compound	symmetry	case	method	result	measured
BeGeP2	I-42d	-	strained cells' levels (r2SCAN, without spin-orbit coupling)	hole deformation potential Ξ<sub>h</sub> 2.2 eV	-
Mn<sub>12</sub>Os<sub>17</sub>	No. 217	-	DFT-r2SCAN	K<sub>0</sub> 244 GPa	-
rock-salt TiC	Fm-3m	-	r2SCAN+rVV10, with independent particles	extinction coefficient k of the film at 193 nm 2.26; film RI at 193 nm 1.61	-
Cu<sub>2</sub>ZnSiTeS<sub>3</sub>	No. 8	-	DFT-HSE06	enthalpy of formation -0.56 eV atom⁻¹	-
lithium iron silicate (Li<sub>2</sub>FeSiO<sub>4</sub>)	No. 31	-	DFT-r2SCAN	max. atomic moment 3.26 μ_B; magnetic polarization J 0.00 T; lowest energy among non-FM spin configurations, referenced to FM -5 meV per magnetic atom	-
Zr<sub>4</sub>NbTe<sub>4</sub>	No. 87	-	r2SCAN, with independent particles	extinction coefficient k of the film at 365 nm 1.71; film RI at 365 nm 2.49	-
Ti<sub>2</sub>Ga<sub>3</sub>Al	No. 119	spin-orbit: if heavy	anisotropic Eliashberg theory in r2SCAN	r2SCAN superconducting critical temperature from the anisotropic Eliashberg equations with any spin–orbit coupling (SOC) correction applied 0.0 K	-
beta-tellurium trioxide	-	-	r2SCAN+rVV10	enthalpy of formation -1.04 eV atom⁻¹	formation enthalpy = -348 kJ/mol (298 K)
Pt<sub>3</sub>Bi<sub>2</sub>Se<sub>2</sub>	No. 199	-	DFT-r2SCAN	magnetic moment per atom 0.00 Bohr magnetons per atom	-
chalcopyrite ZnSnP2	I-42d	-	derived from AMSET without the carriers' screening of phonons (r2SCAN's bands fitted to HSE06's, with spin-orbit coupling), and from the phonons' Boltzmann equation (r2SCAN+rVV10)	peak p-type ZT at 900 K with the lattice thermal conductivity scaled from 300 K 0.426	-
(012)-oriented Tb<sub>3</sub>Ag<sub>3</sub>Ga<sub>8</sub> surface	No. 71	-	DFT-r2SCAN	vacuum work function 3.94 eV	-
Y2Hf2N3	R-3m	-	DFT-r2SCAN	shear modulus 128 GPa; elastic modulus (E) 310 GPa	-
double perovskite NaLa<sub>2</sub>TaO<sub>6</sub>	-	-	fully quasi-harmonic phonons in HSE06 (with r2SCAN's k-mesh correction)	full-QHA orientation-averaged linear expansion coefficient α<sub>L</sub> at room temperature with the HSE06 hybrid functional 12.5 ppm/K	-
hexagonal antiperovskite Ba3SbN	P63/mmc	-	r2SCAN+rVV10	magnetic moment per atom 0.00 Bohr magnetons per atom	-
GdMnSi	No. 129	-	DFT-r2SCAN	shear modulus 60 GPa; elastic modulus (E) 143 GPa	-
Sr<sub>5</sub>Mn<sub>5</sub>O<sub>13</sub>	No. 83	-	Meep, on r2SCAN with the gap of HSE06	193 nm extinction ratio as a wire-grid polarizer 26.6 dB; wire-grid polarizer transmittance at 193 nm 30 %	-
Co<sub>3</sub>Ni<sub>7</sub>	No. 12	-	DFT-r2SCAN	proportion of the positive part of the thermal expansion coefficient α at room temperature cancelled by phonons with Grüneisen parameter γ < 0, from the r2SCAN functional 2 %; r2SCAN full-QHA average linear CTE at room temperature 11.1 ppm/K; r2SCAN mismatch in average coefficient of linear thermal expansion at room temperature against a target of 21 × 10⁻⁶/K 10.5 ppm/K	-
Mg2GeO4	Fd-3m	-	Boltzmann equation in r2SCAN	coherence fraction κ<sub>C</sub>/(κ<sub>P</sub> + κ<sub>C</sub>) at room temperature from r2SCAN BTE calculations 2.00 %; max-to-min anisotropy ratio of the phonon thermal conductivity at room temperature from r²SCAN BTE calculations 1.00; κ<sub>lat</sub> along the lowest-conductivity axis (T = 300 K, BTE, r²SCAN) 34.29 W/(m K); mean phonon Γ/ω at room temperature (r2SCAN BTE) 0.76 %; isotropic average of the lattice thermal conductivity tensor at room temperature (Boltzmann transport, r2SCAN meta-GGA) 34.29 W/(m K); average lattice thermal conductivity at room temperature for a grain size of 50 nm (r2SCAN) 13.1 W/(m K)	-
Ca<sub>7</sub>Sb<sub>3</sub>O<sub>2</sub>	No. 65	-	vdW-DF-cx	calculated band gap 0.00 eV	-
(100)-oriented rocksalt scandium bismuthide surface	No. 225	-	DFT-PBEsol	vacuum work function 4.19 eV	-
HfFe<sub>2</sub>Si<sub>2</sub>	No. 57	-	DFT-r2SCAN	enthalpy of formation -0.54 eV atom⁻¹	-
(20-21)-oriented Hf<sub>3</sub>AlC<sub>2</sub> MAX phase surface	-	-	r2SCAN+rVV10	surface energy per unit area 2.47 J/m^2	-
LiSrBi	No. 62	carriers: holes	DFT-HSE06	smallest eigenvalue of the hole effective mass tensor (HSE06, spin-orbit interaction neglected) 0.13 m0; maximum directional hole effective mass (HSE06, without spin–orbit coupling) 0.80 m0; assured hole density-of-states effective mass (HSE06, without SOC) 0.36 m0; N<sub>v</sub>*K* for holes (HSE06 without SOC) 1.6; assured hole Fermi surface complexity factor (HSE06, without SOC) 1.6; smallest direct gap between the top valence band and the next lower band near the valence band maximum (HSE06, no spin-orbit coupling) 0.11 eV	-
Ag2HgSiTe2Se2	C2	temperature: 300	DFT-HSE06	phonon thermal conductivity along c at room temperature from Boltzmann transport calculations with the HSE06 hybrid functional 0.50 W/(m K)	-